First-principles data

With r2SCAN, we obtain for the (11$\bar{2}$0) face of InGaSe$_3$ [R3c] (3.4 Å slab) an ionization potential of 6.26 eV.
Calculations on the (110) face of MnZn [Pm$\bar{3}$m] (10.4 Å slab) with LDA yield a net moment of 1.63 μB per atom.